Within RPBE on rescaled r2SCAN geometries, S trapped at a vacancy of N in MoN (Pnma) (S next to 6 Mo and 6 N, including the vacancy's formation, S taken from S2 gas, removed N referred to the pure element) (remark: not checked against measurements; the defect's cell may have distorted, which slightly raises its energy) is found to have a solution energy E_sol excluding zero-point energy of 1.25 eV and an energy of solution corrected for zero-point vibrations using r2SCAN frequencies of 1.31 eV.

Within r²SCAN, Ga on C's site in W2C (P-31m) (the lowest of the inequivalent sites, rich limits set by the pure elements or spontaneous vacancies, ignoring other compounds) (remark: not checked against measurements) is found to have a Ga impurity formation energy in the W-rich limit, referenced to bulk Ga of 4.60 eV and a Ga impurity formation energy in the C-rich limit, referenced to bulk Ga of 4.68 eV.